First-principles data

Within r2SCAN+rVV10, a configurationally random alloy of In3TeSe3 (R-3m) is found to have a volume of 27 Å³ per atom.

Within HSE06 hybrid DFT, Ti on Li's site in ferroelectric LiNbO3 (R3c) (remark: further charges may be stable) is found to have an emission width at 300 K (hole capture at charge +2) of 0.73 eV.